| formula | space group | theory | result |
|---|---|---|---|
| Zn3STe2 | Cmc2_1 | DFT (PBEsol) | lowest optical phonon frequency at Γ (imaginary shown as negative) 46.26 cm-1; mean electronic dielectric constant ε_∞ 8.029; orientation-averaged phonon thermal conductivity at 300 K 9.316 W/m·K; isotopically pure lattice thermal conductivity κ_pure at 300 K, averaged over x, y and z 9.742 W/m·K; n_avg (long-wavelength limit, mean over directions) 2.834 |
| Sn5CaTe6 | C2/m | DFT (PBEsol) | lowest optical phonon frequency at Γ (imaginary shown as negative) 42.49 cm-1; orientation-averaged phonon thermal conductivity at 300 K 2.107 W/m·K; isotopically pure lattice thermal conductivity κ_pure at 300 K, averaged over x, y and z 2.122 W/m·K |
| AlNaS2 | P-3m1 | DFT (PBEsol) | lowest optical phonon frequency at Γ (imaginary shown as negative) 135.3 cm-1; orientation-averaged phonon thermal conductivity at 300 K 6.839 W/m·K; κ_ph(300 K) perpendicular to the c axis 8.523 W/m·K; c-axis component of the lattice thermal conductivity tensor at 300 K 3.471 W/m·K; isotopically pure lattice thermal conductivity κ_pure at 300 K, averaged over x, y and z 6.868 W/m·K |
| Sr2GeO4 (strontium orthogermanate) | P2_1/c | r2SCAN meta-GGA | lowest optical phonon frequency at Γ (imaginary shown as negative) 65.58 cm-1; mean electronic dielectric constant ε_∞ 3.221; n_avg (long-wavelength limit, mean over directions) 1.795 |